According to optB86b-vdW, double-layer MoSi2N4 with no interlayer rotation and AbBcBbA BcCaCcB stacking order (εxx = εyy = +2%, atomic planes listed from the bottom, A/B/C for anions and a/b/c for cations) (remark: not checked against measurements) has a computed energy gap of 1.15 eV.
According to HSE06 on r2SCAN+rVV10 geometries, layer-doped Pca21 HfO2 (Y cation fraction 12.5%, adjacent cation planes parallel to the ab plane filled in succession, charge compensated by vacancies on 3.12% of the O sublattice) (crossing pathway (O through the cation planes, via Pbcm), uniform ferroelectric switching in a Hf28Y4O62 supercell at zero stress) (remark: a more distorted form of the stress-free polar phase is lower; includes an atom's hop to another site) has a computed energy gap (at the transition state) of 4.97 eV.
At the rev-vdW-DF2 level, an AbC BcA parallel bilayer of CdI2-structured ZnBr2 (sites labeled bottom to top, uppercase for anions and lowercase for cations) (remark: not checked against measurements) shows a computed energy gap of 3.17 eV.
According to HSE06 on r2SCAN+rVV10 geometries, polar orthorhombic (Pca21) HfO2 with Gd on 6.25% of the cation sites and compensating vacancies on 1.56% of the O sites ((111) film at +1% biaxial strain, one quasi-random Hf30Gd2O63 cell, lowest unconstrained path found for polarization reversal in 32 formula units) (remark: the saddle is unconfirmed; 4f levels left out) has a computed energy gap (at the transition state) of 5.53 eV.
According to LDA, perovskite LaLuO3 ((110) film at +2% biaxial strain, space group Pnma) (remark: not checked against measurements; 4f levels left out) has a computed energy gap of 4.45 eV.
According to PBEsol, wurtzite ZnO with Li on 8.33% of the cation sites and Al on 8.33% of the cation sites (stress-free, one quasi-random Zn40Li4Al4O48 cell) (remark: the same calculation in HSE06 missed its lab check) has a computed energy gap (counting any defect levels) of 0.82 eV.
At the r2SCAN+rVV10 level, layered hexagonal (held flat) GaN with Mg on 4.17% of the cation sites and Ta on 2.08% of the cation sites (stress-free, one quasi-random Ga45Mg2TaN48 cell) (remark: the same calculation in HSE06 missed its lab check) shows a computed energy gap (counting any defect levels) of 1.86 eV.
At the HSE06 on r2SCAN+rVV10 geometries level, 6-layer WS2 with stacking order AbA-CaC-AbA-BcB-CaC-AbA (sites labeled bottom to top, uppercase for anions and lowercase for cations) (remark: not checked against measurements) shows a computed energy gap of 1.60 eV.